Calculated properties

Crystal, Symmetry, Method, DMC correction to E_coh [eV/atom]
SrAlSiH, No. 156, "diffusion Monte Carlo on cohesion (with LDA's fixed nodes, against r2SCAN)", -0.13
TeO3, No. 167, "diffusion Monte Carlo on cohesion (with LDA's fixed nodes, against r2SCAN)", -0.38
Ca2BN2Cl, No. 62, "diffusion Monte Carlo on cohesion (with LDA's fixed nodes, against r2SCAN)", -0.10
Li3SbO4, No. 13, "diffusion Monte Carlo on cohesion (with LDA's fixed nodes, against r2SCAN)", 0.06
BaSI, No. 12, "diffusion Monte Carlo on cohesion (with LDA's fixed nodes, against r2SCAN+rVV10)", -0.17
monoclinic SrAl2O4, -, "diffusion Monte Carlo on cohesion (with LDA's fixed nodes, against r2SCAN)", 0.03
Ba2Sb2O7, No. 74, "diffusion Monte Carlo on cohesion (with LDA's fixed nodes, against r2SCAN+rVV10)", -0.08
NaAlS2, No. 122, "diffusion Monte Carlo on cohesion (with LDA's fixed nodes, against r2SCAN)", 0.03
As8S3, No. 155, "diffusion Monte Carlo on cohesion (with LDA's fixed nodes, against r2SCAN)", -0.12
stillwellite-type BaBAsO5, -, "diffusion Monte Carlo on cohesion (with LDA's fixed nodes, against r2SCAN)", -0.02
vacancy-ordered double perovskite Cs2TeBr6, No. 225, "diffusion Monte Carlo on cohesion (with LDA's fixed nodes, against r2SCAN+rVV10)", -0.13
BaSr3SbAsO, No. 107, "diffusion Monte Carlo on cohesion (with LDA's fixed nodes, against r2SCAN)", -0.13
Ca4ZrN4, No. 2, "diffusion Monte Carlo on cohesion (with LDA's fixed nodes, against r2SCAN)", -0.03
elpasolite Rb2KScF6, Fm-3m, "diffusion Monte Carlo on cohesion (with LDA's fixed nodes, against r2SCAN)", -0.02
BaMg2O3, Immm, "diffusion Monte Carlo on cohesion (with LDA's fixed nodes, against r2SCAN)", -0.14
Rb2Ba2O3, R-3m, "diffusion Monte Carlo on cohesion (with LDA's fixed nodes, against r2SCAN)", -0.12
Ba2Ca2As2O, No. 139, "diffusion Monte Carlo on cohesion (with LDA's fixed nodes, against r2SCAN+rVV10)", -0.32
Ca(OH)Cl, P63mc, "diffusion Monte Carlo on cohesion (with LDA's fixed nodes, against r2SCAN)", -0.04
chalcopyrite BeSiAs2, No. 122, "diffusion Monte Carlo on cohesion (with LDA's fixed nodes, against r2SCAN)", -0.08
hibonite (CaAl12O19), -, "diffusion Monte Carlo on cohesion (with LDA's fixed nodes, against r2SCAN)", 0.01
KSbP2S6, P21, "diffusion Monte Carlo on cohesion (with LDA's fixed nodes, against r2SCAN)", 0.00
HCl, Cmc21, "diffusion Monte Carlo on cohesion (with LDA's fixed nodes, against r2SCAN+rVV10)", -0.03
BaSr2O3, No. 70, "diffusion Monte Carlo on cohesion (with LDA's fixed nodes, against r2SCAN)", -0.11
LiCa2C3H, No. 127, "diffusion Monte Carlo on cohesion (with LDA's fixed nodes, against r2SCAN+rVV10)", -0.24
BaSi6ON8, No. 44, "diffusion Monte Carlo on cohesion (with LDA's fixed nodes, against r2SCAN)", 0.07
reidite (ZrSiO4), I41/a, "diffusion Monte Carlo on cohesion (with LDA's fixed nodes, against r2SCAN)", 0.12
Sb2O3, No. 227, "diffusion Monte Carlo on cohesion (with LDA's fixed nodes, against r2SCAN)", -0.05
MgBeTe2, No. 122, "diffusion Monte Carlo on cohesion (with LDA's fixed nodes, against r2SCAN+rVV10)", -0.18
CaSb2F8, C2/m, "diffusion Monte Carlo on cohesion (with LDA's fixed nodes, against r2SCAN+rVV10)", -0.12
TeSe3O9, No. 9, "diffusion Monte Carlo on cohesion (with LDA's fixed nodes, against r2SCAN)", -0.20
BaCaNI, R-3m, "diffusion Monte Carlo on cohesion (with LDA's fixed nodes, against r2SCAN+rVV10)", -0.21
RbLiO, Pnma, "diffusion Monte Carlo on cohesion (with LDA's fixed nodes, against r2SCAN)", 0.09